compound  symmetry  method  remark  mean electron effective mass [electron masses]
SrSbO2Cl  Cmcm  DFT (PBEsol)  -  0.69
rhombohedral BiSrCaAsO₆  R3  r2SCAN meta-GGA  -  0.49
rhombohedral PbIn₂SrCl₆  R3  DFT (PBEsol)  -  1.30
Pb2CdSnSe4  R3m  vdW-DF-cx  doubtful: the gap is so narrow that the bands may be inverted  0.13
SrInP  P3m1  HLE17  doubtful  0.18
Ga4AsPSb2  I-4  r2SCAN meta-GGA  -  0.05
Cs3RbAu4  Pm-3m  r2SCAN-L  -  0.38
monoclinic Ca₅SrS₆  C2/m  DFT (PBEsol)  doubtful  0.40
tetragonal ZnAuAgCl₄  I4̄  r2SCAN meta-GGA  -  0.37
orthorhombic ordered Cd₀.₅Zn₀.₅S₀.₂₅Se₀.₇₅  Amm2  DFT-LDA  -  0.07
Cu2ZnGeSeS3  Cm  r2SCAN meta-GGA  -  0.14
rhombohedral InKCl₂  R3̄m  r2SCAN meta-GGA  -  0.61
cubic ZrZn₆O₈  Fm3̄m  PBEsol+U+D3(BJ)-ATM  -  0.22
monoclinic ordered CuAlSe₁.₅Te₀.₅  C2  r2SCAN meta-GGA  -  0.16
monoclinic ordered GaP₀.₈Sb₀.₂  Cm  DFT (PBEsol)  -  0.25
KRbAsOF5  Imm2  HSE06 hybrid DFT  -  0.72